DFT (r2SCAN) predicts that Mn$_7$SiSb$_2$ (I4mm) has an average volume per atom of 16.3 A^3/atom.

DFT (r2SCAN) predicts that FeNiP (Pnma) has a shear modulus of elasticity of 78 GPa and a Young's modulus E of 202 GPa.

r²SCAN+U+rVV10 predicts that Li2Mo2O7 (C2/c) has a net magnetization of 0.00 μB/atom.

DFT (r2SCAN) predicts that He$_{i}$ in NaTaN$_2$ (P4$_1$2$_1$2) has a binding energy E$_b$ of one inserted He atom of -0.73 eV, an effective volume of one added helium atom of 4.6 Å^3 and a He-induced change in net cell magnetic moment (one atom added) of 0.00 Bohr magnetons.

r²SCAN+rVV10 gives RbCdSF (P63mc) a density ρ of 4.17 g/cm³, a signed distance to the hull of all other phases (positive above) of 36 meV/atom and an energy of cohesion of 3.35 eV atom⁻¹.

DFT (r2SCAN) gives NaGaGeO4 (R3) a net magnetization of 0.00 μB/atom.

DFT (r2SCAN) gives HfSiAs (P4/nmm) a shear modulus of elasticity of 85 GPa and a Young's modulus E of 210 GPa.

DFT (r2SCAN) predicts that Fe$_8$Ga (P-3m1) has a net magnetization of 2.26 μB/atom.